Formula & Symmetry & System & Method & Remark & Specific surface energy [J m-2] & experimental value \\
\hline
HfTiO4 & P-421m & (100) surface, 7.0 Å film & CHGNet 0.3.0 (machine-learned potential) & - & 0.8 & - \\
tetragonal BaZnAsF(100) & P4/nmm & 8.4 Å thick film & GGA-PBEsol & - & 0.6 & - \\
tetragonal CdZn$_2$Te$_3$(100) & I$\bar{4}$m2 & 6.6 Å thick film & GGA-PBEsol & - & 0.3 & - \\
orthorhombic WMo$_3$(010) & Cmmm & 8.9 Å thick film & SevenNet-0 (machine-learned potential) & - & 2.7 & - \\
hexagonal La$_3$Sc(0001) & P6$_3$/mmc & 5.7 Å thick film & GGA-PBE & doubtful: it includes the strain energy of another functional's geometry & 0.7 & - \\
monoclinic Ni$_2$GeSi(010) & P2$_1$/m & 6.7 Å thick film & LDA & - & 2.0 & - \\
monoclinic PdNiGeSi(010) & P2$_1$/m & 5.2 Å thick film & GGA-PBE & doubtful: it includes the strain energy of another functional's geometry & 1.5 & - \\
hexagonal NiSe(10$\bar{1}$0) & - & 12.7 Å thick film & LDA & doubtful: it includes the strain energy of another functional's geometry & 1.0 & - \\
cubic NiCu$_2$(110) & Fm$\bar{3}$m & 7.5 Å thick film & SevenNet-l3i5 (machine-learned potential) & - & 1.2 & - \\
h-BN-type MgO(0001) & - & 12.7 Å thick film & MACE-MPA-0 (machine-learned potential) & - & 0.8 & MgO (Fm-3m): mean surface energy 1 J/m² (298 K) \\
orthorhombic Ni$_2$GaAs(100) & Pmn2$_1$ & 5.2 Å thick film & LDA & - & 1.7 & - \\
hexagonal RuPt(11$\bar{2}$0) & P$\bar{6}$m2 & 5.5 Å thick film & GGA-PBEsol & - & 2.8 & - \\
orthorhombic InI(001) & Cmcm & 9.3 Å thick film & PET-OMat-S (machine-learned potential) & - & 0.1 & - \\
orthorhombic MnCoNi$_2$(110) & Pmmm & 6.1 Å thick film & MEAM (force field) & not the ground state & 1.6 & - \\
GeSiO4 & Cmmm & (100) surface, 6.1 Å film & r²SCAN & - & 1.1 & - \\
InGaAl2Sb4 & Cm & (010) surface, 8.8 Å film & MACE-MPA-0 (machine-learned potential) & - & 0.4 & - \\
orthorhombic Ga$_2$AlAs$_3$(100) & Imm2 & 10.2 Å thick film & RPBE & doubtful: it includes the strain energy of another functional's geometry & 0.5 & - \\
Mg3Zn2O5 & C2/m & (100) surface, 13.1 Å film & PBE+D3 & doubtful: it includes the strain energy of another functional's geometry & 2.9 & - \\
CuPt-ordered Ga$_2$PAs(11$\bar{2}$0) & R3m & 7.8 Å thick film & PBEsol+D3 & - & 0.9 & - \\
monoclinic CoAl$_5$(001) & P2/m & 6.5 Å thick film & PET-OMat-S (machine-learned potential) & - & 0.8 & - \\
monoclinic Sc$_5$InN$_6$(100) & C2/m & 9.6 Å thick film & GGA-PBE & - & 2.5 & - \\
HfNbN2 & P-6m2 & (11-20) surface, 7.6 Å film & GGA-PBE & - & 2.3 & - \\
trigonal W$_2$Mo(10$\bar{1}$0) & P$\bar{3}$m1 & 7.7 Å thick film & MACE-MPA-0 (machine-learned potential) & - & 3.6 & - \\
tetragonal MoGeSi(110) & I4mm & 9.3 Å thick film & optB88-vdW & doubtful: it includes the strain energy of another functional's geometry & 2.0 & - \\
V2HfTa2C5 & Immm & (010) surface, 6.6 Å film & PET-OMAD-S (machine-learned potential) & - & 1.5 & - \\
rock salt NiO(110) & - & 8.7 Å thick film & GGA-PBEsol & doubtful: the cells may be in different spin or electronic states, so their differences needn't come from the stated change & 0.9 & - \\
Mg2Pb & Fm-3m & (110) surface, 4.9 Å film & SevenNet-0 (machine-learned potential) & - & 0.4 & - \\
tetragonal WPt$_3$(100) & I4/mmm & 7.8 Å thick film & GGA-PBEsol & doubtful: it includes the strain energy of another functional's geometry & 2.7 & - \\
monoclinic YNbO$_4$(100) & P2$_1$ & 5.1 Å thick film & MACE-MPA-0 (machine-learned potential) & doubtful & 0.8 & - \\
orthorhombic TiPtSi$_2$(010) & Pmc2$_1$ & 14.0 Å thick film & GGA-PBE & - & 1.3 & - \\
half-Heusler NiZnSb(110) & - & 10.3 Å thick film & GGA-PBEsol & - & 1.1 & - \\
trigonal PdNi$_2$(11$\bar{2}$0) & P$\bar{3}$m1 & 3.9 Å thick film & PET-OMat-S (machine-learned potential) & - & 1.9 & - \\